Computed values

reaction Ni(CO)4* → Ni(CO)3* + CO* on Ni-terminated δ-Ni2Si(100) (axes b < a < c) precovered with 7.6 H per nm², slab cell with a surface area of 1.05 nm² by rev-vdW-DF2 (remark: this method missed its lab check on clean surfaces' barriers; the layer rearranges into a higher form than its reference, and a lower one may exist; an adsorbed state may be short-lived; it may split as it lands; the barrier may be too high, as the path starts above the reactants' lowest state) → activation energy from the adsorbed reactant 0.52 eV